Calculated properties

Si, Ge-S pair (Ge$_{Si}$–S$_{Si}$), overall spin moment 1 μB when the defect charge is +1, 0 μB when it is 0
functional: DD-r2SCAN
ε(+/0) − E$_{v}$: 0.93 eV
E$_{c}$ − ε(+/0): 0.22 eV

near-interface Si dangling bond with three C back-bonds at SiO$_{2}$ on both polar faces of 4H-SiC, in model 3, 0.6 Å into the 4H-SiC from interface 1, the Si face, (0001), of 4H-SiC against SiO2, total charge 0, reaction: Si• + HF → Si-F + H
functional: DFT-r2SCAN
remark: one path at one site in one model; the released atom ends up bonded, not free; not checked against measurements
energy of the initial state with respect to the neutral dangling bond plus free HF: -0.27 eV
apparent reaction barrier measured from the isolated neutral dangling bond and gaseous HF: 0.77 eV
final-state energy on the reaction path, measured from the unreacted neutral dangling bond and isolated HF: -2.97 eV

GeH$_{4}$ adsorbed on fluorinated rutile SnO$_{2}$(110) with 4.7 terminal and 4.7 bridging F per nm², coverage 0.78 per nm², reacted: split into GeH2 (on F) and H2 (unbound), 2 Ge-H bonds opened and 1 H-H bond formed
functional: rev-vdW-DF2//r2SCAN+rVV10
remark: not checked against measurements; electrons probably enter the slab's conduction band, so it's sensitive to the cell and method; depends on the slab's thickness; other products may be lower
reaction energy for chemisorption from the gas, with reaction at the surface (negative = exothermic): -1.36 eV

hydroxylated m-HfO$_{2}$($\bar{1}$11) (2.3 terminal OH and 2.3 μ-OH per nm²), band of the Hf-O stretch of OH bonded to Hf (mixed with the torsion of OH bonded to Hf; one mode per cell) at the reacting site before the step O-H* + SiMe3Cl → O-SiMe3* + HCl, 1.3 nm² surface cell
functional: r2SCAN+rVV10
relative weight of the specified vibration in the band: 75 %

clean NiAl(110) surface, ordered monolayer of the carboxylic acid C8H8O2 (R-COOH → RCOO* + ½ H2, R = benzyl), packing density 4.33 molecules/nm², 2 per supercell
functional: rev-vdW-DF2
number of adsorbate–surface bonds averaged over the molecules: 2 per molecule
average O–Al bond length (molecule–surface): 1.90 Å

anatase TiO$_{2}$ (I41/amd) doped with Cl on 3.12% of the O sites (1.8×10²¹ cm⁻³), periodic array of neutral dopants, at the undoped r2SCAN lattice, site symmetry m
functional: DFT-r2SCAN
remark: not checked against measurements
mean bond distance between the chlorine atom and its first neighbours: 2.356 Å
shortest Cl nearest-neighbor distance: 2.274 Å
longest bond distance from Cl to its first coordination shell: 2.520 Å
Cl off-centering distance: 0.86 Å
⟨d$_{NN}$⟩ of the replaced atom in the pure host: 1.951 Å
average linear lattice strain if the cell were allowed to relax: 0.469 %

atomic W adsorbed on Si-terminated tetragonal WSi2(112) precovered with 4.8 I per nm², 1.24 nm² cell
functional: rev-vdW-DF2
remark: this method missed its lab check on clean surfaces
formation energy with respect to W(s): 0.34 eV
adsorption energy difference from the bare surface (positive if weaker): -1.11 eV

acid dissociation [Mn(C$_{6}$H$_{5}$N$_{3}$)(H$_{2}$O)$_{5}$]²⁺ ⇌ [Mn(C$_{6}$H$_{4}$N$_{3}$)(H$_{2}$O)$_{5}$]⁺ + H⁺ in water, ligand, in any protonation state: benzotriazole
functional: ωB97M-V/SMD//B3LYP-D4 with no outer waters and a literature proton hydration energy
remark: this method missed its lab check; the method's mean absolute error on like measurements is 4.1 log units; a structure keeps a stray imaginary mode
ionisation constant pKa at 25 °C: 4.6
Δ$_{r}$G⦵(25 °C): 26.0 kJ mol⁻¹

NiSi [Pnma], Hf diffusing by the vacancy mechanism, substitutional on the Ni site, paired with a Ni vacancy, b < a < c setting, chemical potentials limited by the elemental phases or spontaneous vacancy formation, competing compounds neglected
functional: RPBE on r2SCAN geometries
remark: the same calculation in r2SCAN missed its lab check; an upper bound; diffusion in real samples may be far faster
diffusion activation energy at the equilibrium vacancy concentration under Ni-rich conditions: 3.16 eV
diffusion activation energy at the equilibrium vacancy concentration under Si-rich conditions: 2.23 eV

low quartz (SiO$_{2}$), As-Ga pair (As$_{Si}$–Ga$_{Si}$), charge +1, spin 1/2, about C1 symmetry, nucleus: O with 1 Si at 1.60 Å and 1 Ga at 1.75 Å, 3.01 Å from the atom with the most spin
functional: PBEsol on HSE06 geometries
remark: HSE06, which gave the structure, may spread the hole too far
¹⁷O hyperfine coupling (A$_{xx}$ + A$_{yy}$ + A$_{zz}$)/3: -1.01 MHz
anisotropic ¹⁷O hyperfine coupling constant b (A∥ = a + 2b): -10.6 MHz
¹⁷O C$_{Q}$: -4.92 MHz
spin density integrated over the atom's Voronoi cell: 0.068 electrons

zircon-type HfSiO$_{4}$, Ge hopping between interstitial positions, path: the lowest for long-range travel along one line, charge +4
functional: DFT-r2SCAN
remark: depends on the cell's size; a rival form or path lies close; not checked against measurements
diffusion barrier at -1.5% volume change under isotropic (hydrostatic) strain: 1.197 eV
diffusion barrier at +1.5% volume change under isotropic (hydrostatic) strain: 1.233 eV
migration barrier E$_{m}$ (ε$_{biaxial}$ = -2%, (001) plane): 1.213 eV
migration barrier E$_{m}$ (ε$_{biaxial}$ = +2%, (001) plane): 1.247 eV
activation energy for migration in the most favorable orientation, uniaxially stressed along [100] to -1% strain: 1.184 eV
activation energy for migration in the most favorable orientation, uniaxially stressed along [100] to +1% strain: 1.184 eV

MoS2, recoiling Mo atom, 2H polytype, bonded to 6 S, 150-atom cell at 0 K, at r2SCAN+rVV10's lattice, kicked along [1 -0.71 -0.29 -0.73], 24° from pointing at a bonded neighbour, on a line that passes 1.0 Å from the S atom 2.2 Å ahead, one trajectory after a recoil of 20.6 eV
functional: RPBE on r2SCAN geometries
remark: not checked against measurements
maximum potential energy along the trajectory relative to the perfect crystal: 16.24 eV

In$_{2}$O$_{3}$ in the amorphous phase, In atom (with a share of the trapped electrons; neighbours O at 2.08, 2.08, 2.19 and 2.25 Å; nearest metal In at 2.88 Å; 1.7 Å from the defect) at an O vacancy (charge 0; the missing O was bonded to 4 In; nearest metals In at 1.7 Å, In at 2.2 Å, In at 2.3 Å, In at 2.6 Å and In at 3.8 Å)
functional: DFT-r2SCAN
remark: such values missed their lab check, which had only other elements; a learned potential made the glass; it may ionize in a larger cell; includes a lasting rearrangement of the glass; the sign means little, as η is near 1
¹¹⁵In quadrupole coupling C_Q (eQV_zz/h): -179 MHz
η (EFG): 0.90

Ru [P6$_{3}$/mmc], randomly distributed Cu_Ru substitutional defects, 6.2 defects per 100 lattice sites, static lattice, directionally averaged
functional: LDA + Kubo-Greenwood on PBEsol geometries
residual resistivity ρ$_{0}$: 26.2 micro-ohm cm
ratio of residual resistivity ρ$_{0}$ to defect content: 4.2 μΩ cm per % of sites

the aqueous oxidation of the Si-Si bond of SiH2(SiH3)-SiH3 (a cluster model of silicon) by H2O2, 2 further explicit waters, etchant at 1 mol/L, multistep oxidation
functional: LC-ωPBE-D3(BJ)/SMD//B3LYP-D4
remark: this method missed its lab check; the change with temperature is unreliable
log₁₀(k$_{TST}$/s⁻¹) per bond (80 °C, [etchant] = 1 M): -7.8

the gas-phase ligand exchange PtH(CH3)2Cp + BH3 → PtH2(CH3)Cp + BH2CH3
functional: transition-state theory with Eckart tunneling on PBE0-D3(BJ)//ωB97X-D3(BJ)
remark: not checked against measurements; a lower saddle may exist
common logarithm of the high-pressure limiting rate coefficient in cm³ molecule⁻¹ s⁻¹ at 100 °C: -21.5
common logarithm of the high-pressure limiting rate coefficient in cm³ molecule⁻¹ s⁻¹ at 200 °C: -19.8
common logarithm of the high-pressure limiting rate coefficient in cm³ molecule⁻¹ s⁻¹ at 300 °C: -18.7
common logarithm of the high-pressure limiting rate coefficient in cm³ molecule⁻¹ s⁻¹ at 400 °C: -17.9

GaN, Cu substituting for Ga, charge q = 0, 2S = 2, n$_{def}$ = 1×10²⁰ cm⁻³, direction-averaged
functional: r2SCAN + T-matrix and Boltzmann transport
remark: this method missed its lab check; leaves out scattering by the defect's spin or reorientation; rough, as its electronic state depends on the k-points
phonon thermal conductivity k$_{ph}$ at 300 K for a Casimir length of 20 nm: 17.3 W/m·K
phonon thermal conductivity k$_{ph}$ at 300 K for a Casimir length of 100 nm: 38.9 W/m·K
phonon thermal conductivity k$_{ph}$ at 300 K for a Casimir length of 1000 nm: 71.2 W/m·K

gaseous Fe(CO)4(PMe3), name: tetracarbonyl(trimethylphosphine)iron
functional: PBE0-D3(BJ)//ωB97X-D3(BJ)
remark: not checked against measurements
vertical photodetachment energy of the anion (loosely associated fragments): 3.01 eV

amorphous Ga2O3, O atom (bonded to 3 Ga; 3.22 Å from the defect) at interstitial H (charge -1; as a hydroxyl; nearest metals Ga at 2.4 Å, Ga at 2.5 Å, Ga at 2.6 Å, Ga at 2.6 Å and Ga at 2.9 Å)
functional: LAK on r2SCAN geometries
remark: such values missed their lab check; a learned potential made the glass; metals trap two of the electrons; includes a lasting rearrangement of the glass
¹⁷O quadrupolar coupling constant C_Q: 5.12 MHz

AgLaP₂Se₆ monolayer with the CuInP₂S₆ prototype structure, downward-pointing dipole, relaxed from a polar starting structure
functional: PBEsol in Quantum ESPRESSO on VASP's geometries
remark: not checked against measurements
out-of-plane 2D polarization (positive upward): -2.14 pC/m

bare Ti(0001) slab, reacted SiMe3(NHSiMe3) (split into C6H12NSi2 (on Ti) and 7 × H (on Ti)), surface concentration Γ = 0.84 nm⁻²
functional: r2SCAN on r2SCAN+rVV10 geometries
remark: other products may be lower
work function Φ of the adsorbate/substrate system: 3.62 eV

amorphous Ga-Zn-O with Ga:Zn = 5:1, O atom (bonded to 3 Ga and 1 Zn; 3.32 Å from the defect) at interstitial H (charge -1; as a hydroxyl; nearest metals Ga at 2.4 Å, Zn at 2.5 Å, Zn at 2.5 Å, Ga at 2.6 Å and Ga at 2.7 Å)
functional: DFT-r2SCAN
remark: such values missed their lab check; a learned potential made the glass; metals trap two of the electrons; includes a lasting rearrangement of the glass
¹⁷O quadrupolar coupling constant C_Q: -3.65 MHz
η (EFG): 0.61

bare Co(0001) slab, surface Co atom (bonded to 9 Co, and to C of the adsorbate; 0.4 Å above the adsorbate-free surface's top heavy atom) beside intact adsorbed 1,3-dimethylimidazol-2-ylidene, surface concentration Γ = 1.19 nm⁻²
functional: PBEsol ΔSCF on r2SCAN+rVV10 geometries
remark: its lab check passed, but had no case like this; its calibration, in a metal, may not carry over; about the mean of a spin-split line
Co 2p3/2 binding energy (referenced to the Fermi level, calibrated to one measured line): 778.31 eV

t-Hf$_{0.5}$Zr$_{0.5}$O$_{2}$ (101) slab in vacuum (P42/nmc, 6 cation layers), orientation given for a 3.6 Å × 3.6 Å × 5.2 Å cell, alternating hafnium and zirconium planes, 1×2 lateral cell, bare surfaces
functional: r2SCAN on r2SCAN+rVV10 geometries
remark: not checked against measurements; it may have no barrier to the lower form; only metastable
surface energy (mean of both faces): 1.25 J m-2
ΔE vs. bulk monoclinic (P21/c): 407.2 meV per cation
abs. face-to-face vacuum-level offset: 0.04 eV

clean p(2×2)-reconstructed Ge(100) surface with asymmetric (buckled) dimers after uptake of 9.4 I atoms/nm², reaction HI(g) → I(surface) + 1/2 H2(g), 1.28 nm² supercell
functional: rev-vdW-DF2//r2SCAN+rVV10
remark: r2SCAN+rVV10 missed its lab check on metals; a rebuilt layer, which a real surface needn't reach
integral reaction energy at this coverage, averaged from zero coverage: -1.04 eV

normal Ge-Ge bond in the near-interface region of GeO$_{2}$ on (001)-oriented Ge (model 2), 0.0 Å into the Ge from interface 1, total charge 0, reaction: Ge-Ge + H2 → Ge-H + H-Ge
functional: r2SCAN+rVV10
remark: one path at one site in one model; not checked against measurements
activation barrier in the forward direction: 2.13 eV
reverse activation energy: 1.58 eV
reaction energy: 0.55 eV

TiN [Fm$\bar{3}$m], Sn diffusing by the vacancy mechanism, N-site substitutional–vacancy pair, vacancy also on the N site
functional: DFT-r2SCAN
remark: this method missed its lab check
activation energy of diffusion at a fixed vacancy concentration: 2.84 eV

amorphous In-Ga-O with In:Ga = 2:1, Ga atom (neighbours O at 1.85, 1.87, 2.03 and 2.08 Å; H at 1.80 Å; nearest metal In at 3.20 Å; 1.8 Å from the defect) at an O vacancy holding one H (charge -1; as H on metal; the missing O was bonded to 2 In and 1 Ga; nearest metals Ga at 1.9 Å, In at 2.2 Å, In at 2.3 Å, In at 3.0 Å and In at 3.6 Å)
functional: r2SCAN ΔSCF
remark: not checked against measurements; a learned potential made the glass; it may ionize in a larger cell; metals trap two of the electrons, and in HSE06 such forms are almost never as stable as charge +1; includes a lasting rearrangement of the glass; without the cell's charged background, about 0.2 eV higher per unit of positive charge
Ga 2p binding energy relative to the average for gallium in the defect-free film: 0.48 eV

interstitial H near the interface of amorphous HfO2 on amorphous In2O3, 4.9 Å into the amorphous In2O3 from interface 1, bonded to 1 O at charge +1, bonded to 1 In at charge -1
functional: TASK
remark: one site in one model; one charge is only metastable; the same calculation in HSE06 missed its lab check
(+1/-1) charge transition level above the VBM of amorphous In$_{2}$O$_{3}$: 3.22 eV

F on O's site in amorphous In-Ga oxide (In:Ga = 3:1), at an O site originally bonded to In at 2.14 Å, In at 2.19 Å, In at 2.28 Å
functional: DD-PBE0
remark: a learned potential made the glass; not checked against measurements; one site in one model
Fermi level, counted upwards from the conduction band minimum, at which the ion takes two electrons and parts into a neutral O vacancy and a distant ion (charge +1): 0.65 eV

Cd adatom on a free-standing InSe monolayer containing a single top-layer Se vacancy, at the energy maximum along the penetration reaction coordinate
functional: r2SCAN+rVV10
Δz from the sheet mid-plane (positive upward): -3.58 Å
atoms-in-molecules (AIM) charge on Cd: 0.73 e
Hirshfeld spin population of Cd, N↑ − N↓: 0.00 μB
total spin moment M$_{tot}$: 0.0 μB
shortest Cd-Se distance: 2.50 Å
shortest Cd-In distance: 3.05 Å

reaction Al(CH3)3* → Al(CH3)2* + CH3* on Al-terminated RuAl(100) precovered with 1.9 chd per nm², 1.61 nm² cell, chd: 1,3-cyclohexadiene
functional: harmonic transition-state theory on RPBE//rev-vdW-DF2
remark: the program warned about an electronic state
log10 of the reverse reaction rate per site in s⁻¹ at unit coverages and 300 °C: 6.9